Simulation summary

ordered CuGa<sub>0.5</sub>Al<sub>0.5</sub>O<sub>2</sub> (space group P-6m2) by vdW-DF-cx -> volume 10.5 Å³/atom
ordered GaP<sub>0.25</sub>Sb<sub>0.75</sub> (space group R3m) by PET-OMAD-S (machine-learned potential) -> lowest optical phonon at the zone centre (negative if imaginary) 35.80 cm⁻¹
ordered BeSn<sub>0.5</sub>Si<sub>0.5</sub>P<sub>2</sub> (space group I-4), +2% isotropic strain within the (001) plane by r²SCAN -> lowest optical phonon at the zone centre (negative if imaginary) 141.2 cm⁻¹, mean electronic relative permittivity 9.328, long-wavelength refractive index (mean over directions) 3.054
Cu<sub>2</sub>CdGeSeTe<sub>3</sub> (space group Cm), -1.5% isotropic strain within the (001) plane by GGA-PBEsol -> density of states within about 0.2 eV of the Fermi level 0.059 states/eV per atom, energy relative to the unstrained cell 2.394 meV/atom, mean in-plane stress, positive in tension -0.976 GPa
CsCl-type TiRh by MACE-MPA-0 (machine-learned potential) (remark: without LO-TO splitting) -> highest zone-center phonon 139 cm-1
WMoN (space group P4/nmm) by GGA-PBEsol -> density of states within about 0.2 eV of the Fermi level 0.408 states/eV per atom, Drude plasma energy (mean over directions) 6.742 eV, Drude plasma energy (in the basal plane) 7.852 eV, Drude plasma energy (along c) 3.617 eV, resistivity times mean free path, ρλ (mean over directions) 7.921 10⁻¹⁶ Ω m², resistivity times mean free path, ρλ (in the basal plane) 5.923 10⁻¹⁶ Ω m²
Mo<sub>3</sub>N<sub>2</sub> (space group R-3c) by PET-OMat-S (machine-learned potential) -> bulk modulus 306 GPa
HfZr<sub>2</sub>S<sub>6</sub> (space group P-31m) by r2SCAN+D3(BJ) -> mean lattice thermal conductivity at 300 K 8.721 W/(m K), lattice thermal conductivity across the c axis at 300 K 11.96 W/(m K), lattice thermal conductivity along the c axis at 300 K 2.245 W/(m K), mean lattice thermal conductivity at 300 K with a single isotope of each element 8.797 W/(m K)
Sr<sub>6</sub>GeO<sub>8</sub> (space group Fm-3m) by r²SCAN -> electron effective mass 0.40 m_e
thallium(I) nitrate (space group R3m) by r²SCAN (remark: doubtful: it relaxed to a cell whose proportions differ from the given one's by over 8%) -> hole mass (harmonic mean over directions) 3.641 m_e, shear modulus (Hill average) 6.46 GPa, Young's modulus (Hill average) 17.51 GPa, elastic constant C11 46.83 GPa, elastic constant C12 24.90 GPa
WRuIr<sub>2</sub> (space group I-4m2) by PET-OMat-S (machine-learned potential) -> volume 14.7 Å³/atom
ordered CsBa<sub>0.25</sub>Sr<sub>0.75</sub>As<sub>0.5</sub>Sb<sub>0.5</sub> (space group Fmm2) by r²SCAN (remark: doubtful) -> hole mass (harmonic mean over directions) 1.306 m_e